r2SCAN predicts that Co5Ni (P-62m) has a crystal density of 9.23 g/cc, a ΔE vs. competing phases of 23 meV/atom, an E_coh of 4.71 eV/atom and a N(EF) of 0.84 per eV per atom.
r2SCAN predicts that IrSiAs (Pmn2_1) has a net magnetic moment μ of 0.00 μ_B/atom.
RPBE predicts that the (100) surface of FeAs3 (Im-3) (slab: large) has a H adsorption energy (RPBE) of 0.11 eV, a Cl adsorption energy (RPBE) of -0.21 eV and a ΔE_H* − ΔE_Cl* (RPBE) of 0.32 eV.
HSE06 gives Cs2PbTe2 (Ibam) a theoretical Eg of 2.14 eV.
r2SCAN+D4 gives GaSbTe (Pbam) a net magnetic moment μ of 0.00 μ_B/atom.
r2SCAN+rVV10 predicts that the NaHf4AlSb2N2 (0001) surface (P6_3/mmc) has a work function Φ of 2.96 eV.
the study of adsorption in HSE06 (starting from r2SCAN+rVV10's structures) gives the Ni2Mo3O8 (11-20) surface (P6_3mc) (slab: large) a ΔE_ads(CO) at the HSE06 level of -0.51 eV.
G0W0 with spin-orbit coupling predicts that Bi8Mo7Se14S12 (P1) has a theoretical Eg of 0.22 eV.
r2SCAN gives CoV3N4 (P6_3/mmc) (remark: the magnetic order is undecided) a net magnetic moment μ of 0.25 μ_B/atom.
r2SCAN gives La2Ni3PdSb4 (P4/nmm) a net magnetic moment μ of 0.00 μ_B/atom.
r2SCAN+rVV10 gives Mn4GaSe4S4 (F-43m) (remark: the magnetic order is undecided) a maximum local magnetic moment of 3.43 μB and a μ_0M_s of 0.00 T.
r2SCAN gives NiRuSi2 (P21) a formation enthalpy of -0.59 eV/atom.
r2SCAN gives the Sc2Fe3Al (11-20) surface (P6_3/mmc) a work function Φ of 3.80 eV.
r2SCAN gives Mo2AlC (P-6m2) a crystal density of 7.33 g/cc and a N(EF) of 0.537 per eV per atom.
r2SCAN+rVV10 gives K3BiS3 (P2_13) a crystal density of 3.41 g/cc, a ΔE vs. competing phases of -62 meV/atom and an E_coh of 3.23 eV/atom.
r2SCAN gives NbPtAl (F-43m) a crystal density of 9.47 g/cc, a ΔE vs. competing phases of 20 meV/atom and an E_coh of 6.03 eV/atom.
r2SCAN+D4 predicts that Cu8AlTa21Se43 (P3) has a maximum local magnetic moment of 0.21 μB, a μ_0M_s of 0.00 T, an abs(P(EF)) of 0.00 % and an energy gain of the FM state over the most stable alternative spin configuration of -7 meV per magnetic atom.
r2SCAN+rVV10 gives Rb2UO2Cl4·2H2O (P-1) a K0 of 18 GPa.
r2SCAN predicts that Cs3BiV2O8 (P-3m1) has a V/N of 19.6 Å3/atom.
HSE06 gives LaAsO3 (P2_1/c) a formation enthalpy of -2.54 eV/atom.
r2SCAN predicts that Y3CuO (Cmcm) has a crystal density of 5.64 g/cc, a ΔE vs. competing phases of 40 meV/atom, an E_coh of 5.17 eV/atom and a N(EF) of 0.68 per eV per atom.
r2SCAN+rVV10 gives BaScN3 (Cmme) a V/N of 15.6 Å3/atom.
revTPSS gives MnFeB (Fmmm) a V/N of 8.8 Å3/atom.
r2SCAN predicts that the Rh2TiAl (213) surface (I4/mmm) has a work function Φ of 4.15 eV.
r2SCAN+rVV10 gives the KLiSc2Te4 (001) surface (Cmcm) a surface formation energy of 0.42 J/m^2.
HSE06 predicts that Ac4GaN5 (Cmc2_1) has a theoretical lowest direct bandgap of 1.59 eV and a theoretical E_gap with SO coupling of 1.47 eV.
r2SCAN predicts that a neutral Se vacancy in NaSr3AlSb2Se2 (P2/m) (Se-rich) has a defect formation energy of 5.11 eV.
r2SCAN predicts that Ca4SnS5 (C2/m) has a formation enthalpy of -2.03 eV/atom.
derived from HSE06, and from the study of doping limits (r2SCAN, against HSE06's band edges) predicts that AgScS2 (P3m1) has an energy difference between the n-type and p-type doping limits of 0.54 eV.
r2SCAN+rVV10 gives Bi2OSe2 (P4/nmm) a V/N of 23.9 Å3/atom.
r2SCAN gives Fe2GeB2 (Cmmm) a V/N of 9.3 Å3/atom.
r2SCAN+rVV10, without spin-orbit coupling, over all directions gives SrAg2Sn2Cl8 (Pnn2) an electron band mass of 1.06 mₑ.